Computed values

4H-SiC [P63mc, #186], Cl_C defect, at the h site of C, total magnetic moment 1 μ_B for q = +2 and 0 μ_B for q = +1
functional: DD-r2SCAN
remark: the spin is unsure; such values missed their lab check
emission width at 0 K (electron capture at charge +2): 0.32 eV
emission width at 0 K (hole capture at charge +1): 0.48 eV